DFT results

We ran r2SCAN on Sc2Ti2O7 (C2/m) (-0.75% uniaxial strain along [100]) and found that its theoretical direct gap Eg,dir is 4.221 eV.
We ran HSE06 on ZnCd₂MgS₄ (Pmmm) (under 9 GPa pressure) and found that its theoretical band gap is 1.22 eV.
We ran SevenNet-0 (machine-learned potential) on Co₃Mg₂O₅ (I-4m2) and found that its polycrystalline shear modulus in the Voigt-Reuss-Hill approximation is 30.48 GPa, its E_VRH is 84.18 GPa, its C11 is 173.5 GPa, its C12 is 72.94 GPa, its C13 is 106.5 GPa and its C33 is 139.9 GPa.
We ran rev-vdW-DF2 on double perovskite BiCuCs₂Cl₆ (Fm-3m) and found that its V/N is 29.3 Å³ per atom.